DFT results

## α-cristobalite SiO2(101) with a single-silanol density of 4.9 nm⁻², band of the Hf-O stretch of O bonded to C and Hf (mixed with the O-C stretch of CH3 bonded to O; 2 modes per cell) at the reacting site before the step O-Hf(OMe)3* → O-HfH(OMe)2* + H2C=O (earlier: Hf(OMe)4 monomer binds at O-H and loses OMe as MeOH), 1.6 nm² cell
r2SCAN+rVV10 results
remark: not checked against measurements; less sure, as it couples to atoms that were held
infrared intensity (per cell, field normal to the surface): 32 km/mol

## silicon (001) (clean, 2x1 reconstruction), band of the rock of BH2 bonded to Si and Sn (one mode per cell) at the reacting site after the step BH3(g) → BH2* + H* (at the two atoms of one dimer (bare Si and bare Sn)), 2.4 nm² cell
DFT-PBEsol results
remark: not checked against measurements; the product may have lower forms
infrared intensity (per cell, field normal to the surface): 0.0 km/mol